First-principles data

[transition-state theory on rev-vdW-DF2//r2SCAN+rVV10] amorphous SiO2 with 4.1 OH per nm², reaction C2F3O2* + H2 → CF3COOH + H* at a full inhibitor layer of CF3COOH (bound by CF3COOH + OH* → C2O2F3* + H2O; 3.4 per nm²), 1.45 nm² cell, gas at 10 Pa (remark: r2SCAN+rVV10 missed its lab check on layers' densities and losses; one patch of a glass that a learned potential made; the slab has a lower form): Arrhenius activation energy of the reaction from the adsorbed state at 250 °C = 1.81 eV, log10(k/s⁻¹) from the adsorbed state at 250 °C = -7.9, log10 of the back-reaction rate constant in s⁻¹ at 250 °C = 1.3, lg of the reactive collision probability at the surface at 250 °C = -20.4
[HSE06-D3(BJ)//r2SCAN+rVV10] non-crystalline HfO2 with 6.7 surface OH groups per square nanometer, reaction O-H* + LaCp3 → O-La(C5H5)2* + CpH (LaCp3 = tris(cyclopentadienyl)lanthanum), lateral cell area: 1.19 nm² (remark: not checked against measurements; one patch of a glass that a learned potential made): E(adsorbed products) − E(separated reactants) = -2.04 eV, overall energy change of reaction from isolated reactants to isolated products = -1.51 eV, E_des of the gaseous product = 0.53 eV
[transition-state theory on rev-vdW-DF2//r2SCAN+rVV10] bare TiN(100), reaction [C2H5S]* + Mo(CO)6 → [C2H5S]Mo(CO)5* + CO at a full inhibitor layer of ethanethiol (bound by EtSH → C2H5S* + ½ H2; 5.0 per nm²), less one molecule per cell,, 1.78 nm² cell, gas at 10 Pa (remark: not checked against measurements; other bonds change too; with estimated vibrations): log10 of the back-reaction rate constant in s⁻¹ at 250 °C = 9.7